Simulation summary

one Re atom on free-standing pristine monolayer 1H-WS2, where it lands, in a periodic sheet of 81 atoms / r2SCAN+rVV10 / energy of the highest occupied state referenced to the atom-side vacuum level -4.97 eV / absolute LUMO level on the vacuum scale, atom side -4.27 eV